{"compound": "SiO2/Si(001) stack", "system": "Si atom (bonded to 4 O at 1.57 to 1.85 Å; 0.0 Å from the defect's centre; 3.4 Å into the amorphous SiO2 from the interface) at a Si dangling bond (backed by three O) (charge +1; 3.4 Å into the amorphous SiO2 from the interface) in a stack", "method": "HSE06 ΔSCF", "remark": "atoms' shifts narrowly missed their lab check; one small model of the interface; the frozen core made Si's shifts 12% too large in test molecules", "Si 2p BE shift vs. the same atom without the defect [eV]": 2.45}